First-principles data

Compound, Symmetry, System, Method, Result
TiReS4, -, 2D form, PBE, "near-Fermi-level density of states (DOS, window half-width ≈ 0.2 eV) 0.300 states/eV per atom"
InGaSSe, -, 2D form, PBE+D3(BJ), E_vac − E_VBM 5.82 eV
Fe2GaSb, P21, -, PBE, shortest Sb–neighbor distance in the first coordination shell 2.534 Å; maximum first-shell bond length around antimony 3.130 Å
NiAgCu, P3m1, -, PBEsol, mean atomic volume 12.9 Å3/atom
Ca4PI5, I4/mmm, on the lattice of Ca4AsI5, GLLB-SC, calculated Eg^dir 4.107 eV
Fe3Co, Cmmm, "+3% uniaxial strain along [010], other dimensions held", PBE, mean NN distance 2.455 Å; shortest Fe–neighbor distance in the first coordination shell 2.448 Å; maximum first-shell bond length around iron 2.514 Å
CoPt2Ni, Pmmm, -3% biaxial strain in the (001) plane, AM05, magnetization M 0.73 μ_B/atom
VW3Ge2Si6, Cm, -, PBEsol, shortest Ge–neighbor distance in the first coordination shell 2.589 Å; maximum first-shell bond length around germanium 2.696 Å